{"compound": "YScGaN3", "space_group": "P3m1", "method": "r2SCAN+D3(BJ)", "conduction-band effective mass [m₀]": 0.38}
{"compound": "Sn3GeSi2N8", "space_group": "Pm", "system": "+1.5% strain applied along the [010] axis", "method": "DFT (PBE)", "conduction-band effective mass [m₀]": 0.23}
{"compound": "Pb2ScSbO6", "space_group": "Amm2", "method": "DFT (PBEsol)", "conduction-band effective mass [m₀]": 0.52}
{"compound": "Sc3Al2GaN6", "space_group": "Pmm2", "system": "at the lattice parameters of Sc3Al2InN6", "method": "DFT (PBEsol)", "conduction-band effective mass [m₀]": 0.37}
{"compound": "ScIn3N4", "space_group": "Cm", "system": "(001) biaxial strain, ε = +1.6%", "method": "DFT (PBEsol)", "conduction-band effective mass [m₀]": 0.11}
{"compound": "Zn6SeTe5", "space_group": "P3m1", "system": "+2% strain applied along the [1-100] axis", "method": "vdW-DF-cx", "conduction-band effective mass [m₀]": 0.12}
{"compound": "AuGaF4", "space_group": "Cmmm", "method": "DFT (r2SCAN)", "conduction-band effective mass [m₀]": 0.63}
{"compound": "MgZnO2", "space_group": "R-3m", "method": "DFT (PBE)", "conduction-band effective mass [m₀]": 0.28}
{"compound": "ScGaAs2O8", "space_group": "P-4", "method": "revPBE", "conduction-band effective mass [m₀]": 0.92}
{"compound": "ScZnInO4", "space_group": "R3m", "method": "DFT (PBE)", "conduction-band effective mass [m₀]": 0.26}
{"compound": "LaY2ScO6", "space_group": "P3m1", "method": "LDA (VWN)", "conduction-band effective mass [m₀]": 1.27}
{"compound": "double perovskite Sr2AlSbO6", "system": "external pressure of 20 GPa", "method": "DFT (PBE)", "conduction-band effective mass [m₀]": 0.35}
{"compound": "Na4Br3Cl", "space_group": "Pm-3m", "system": "(001) biaxial strain, ε = +1%", "method": "DFT-LDA", "conduction-band effective mass [m₀]": 0.31}
{"compound": "ZrHfO4", "space_group": "P-4m2", "system": "external pressure of 9 GPa", "method": "DFT (r2SCAN)", "conduction-band effective mass [m₀]": 0.85}
{"compound": "Hf3TiS8", "space_group": "P-3m1", "method": "rev-vdW-DF2", "remark": "doubtful", "conduction-band effective mass [m₀]": 1.14}
{"compound": "Sc2In2AlN5", "space_group": "C2/m", "system": "-0.75% strain applied along the [010] axis", "method": "DFT (PBEsol)", "conduction-band effective mass [m₀]": 0.50}
{"compound": "Ti3Pt3Ge2Si", "space_group": "C2221", "method": "DFT (PBEsol)", "conduction-band effective mass [m₀]": 0.54}
{"compound": "BaAl2HfO6", "space_group": "I-42m", "method": "DFT (PBE)", "conduction-band effective mass [m₀]": 1.71}
{"compound": "YSc4InN6", "space_group": "C2", "method": "DFT (PBE)", "conduction-band effective mass [m₀]": 0.34}
{"compound": "tantalum pentoxide (Ta2O5)", "space_group": "C2/m", "system": "(100) biaxial strain, ε = +2%", "method": "DFT (PBE)", "conduction-band effective mass [m₀]": 0.72}
{"compound": "NiSnCl6", "space_group": "R3", "method": "rev-vdW-DF2", "remark": "doubtful", "conduction-band effective mass [m₀]": 3.66}
{"compound": "SnSiC2", "space_group": "P-6m2", "method": "rSCAN", "conduction-band effective mass [m₀]": 0.33}
{"compound": "magnesium sulfide (MgS)", "space_group": "P6_3mc", "method": "DFT (PBE)", "conduction-band effective mass [m₀]": 0.26}
{"compound": "Al7P6As", "space_group": "R3m", "method": "DFT (PBEsol)", "conduction-band effective mass [m₀]": 0.32}